PET-MAD-S 1.6 (machine-learned potential) gives AgAsF$_{12}$Sb (No. 1) (remark: doubtful: it includes the strain energy of another functional's geometry) a ΔH$_{mix}$ relative to AgSb$_2$F$_{12}$ (P-1) and AgAs$_2$F$_{12}$ (P-1) of 1.803 meV atom⁻¹.